Calculated properties

| formula | space group | system | theory | remark | result |
|---|---|---|---|---|---|
| electron-impact ion-pair formation from gas-phase SeCl(NiPr$_2$) yielding SeCl⁻ and rearranged NiPr$_2$⁺ | - | - | CCSD(T)//ωB97X-D3(BJ) | not checked against measurements | E$_{th}$ (thermochemical, 0 K) 4.63 eV |
| single tantalum atom on the (211) face of molybdenum | - | - | transition-state theory on RPBE with r2SCAN+rVV10's prefactor | the same calculation in r2SCAN+rVV10 missed its lab check on barriers | hop frequency per pathway in the second easiest direction at 25 °C 1.9e-31 s⁻¹; hop frequency per pathway in the second easiest direction at 100 °C 8.7e-23 s⁻¹; hop frequency per pathway in the second easiest direction at 250 °C 6.3e-13 s⁻¹; hop frequency per pathway in the second easiest direction at 400 °C 1.9e-07 s⁻¹ |
| Mo3Si | Pm-3n | interstitial B, another low site, B next to 5 Mo and 2 Si, 1.51 Å from the nearest ideal Mo site | DFT-r2SCAN | - | QTAIM atomic charge q(B) -0.91 e; boron atomic volume V from Bader partitioning 8.5 Å3 |
| GB diffusion of Mn in the Σ5 (210)[001] symmetric tilt GB of fcc Rh | - | - | RPBE | the same calculation in r2SCAN missed its lab check | E$_a$ along [001], with any defect formation energy included 1.63 eV; E$_a$ along [1$\bar{2}$0], with any defect formation energy included 1.92 eV; minimum activation energy over directions, referenced to bulk diffusion -1.70 eV; minimum Q$_{gb}$ plus segregation energy, relative to lattice diffusion -1.79 eV |
| monoclinic HfO$_2$ | - | calcium–tantalum defect pair (CaHf–TaHf), charge -2, spin 1/2, about C1 symmetry, nucleus: O with 3 Hf at 2.09 to 2.29 Å and 1 Ta at 2.26 Å, 2.26 Å from the atom with the most spin | PBEsol on HSE06 geometries | - | ¹⁷O isotropic hyperfine coupling constant 0.78 MHz; anisotropic ¹⁷O hyperfine coupling constant b (A∥ = a + 2b) -3.74 MHz; nuclear quadrupole coupling constant of ¹⁷O -1.17 MHz; atomic spin population (Voronoi partitioning) 0.043 electrons |
| GaS multilayer (N = 4) with stacking sequence (AbbA)(BccB)(AbbA)(BaaB) | - | site letters run upward through the stack, cations lowercase and anions uppercase | r2SCAN+rVV10 | - | a (fixed at the monolayer value) 3.576 Å |
| HBr-mediated Al–P bond scission in the AlP model cluster Al(OH)$_2$(H$_2$O)-PH$_2$ in water | - | extra explicit H2O: 3, etchant: 1 mol/L, preassociated, pathway: metal binds incoming ligand first | ωB97M-V/SMD//B3LYP-D4 | this method missed its lab check; includes the metal's uptake of water; the metal may hold too few waters | relative electronic energy of the product complex (separated reactants set to zero) -130.6 kJ mol⁻¹ |
| alpha-Al$_2$O$_3$ | - | chlorine–silicon defect pair (ClO–SiAl), charge +1, spin 1/2, about C1 symmetry, nucleus: Al with 5 O at 1.78 to 2.01 Å and 1 Cl at 2.12 Å, 4.1 Å from the atom with the most spin | PBEsol on HSE06 geometries | this charge is never the stable one | ²⁷Al quadrupolar coupling constant -5.33 MHz; atomic spin population (Voronoi partitioning) 0.011 electrons |